Computed values

With r2SCAN+rVV10, we obtain for C18H10Br2N2O4 (space group P2_1/c, No. 14) a modulus of the bromine nuclear quadrupole coupling e²Qq/h of 590 MHz and a highest ν_NQR(Br) of 296 MHz.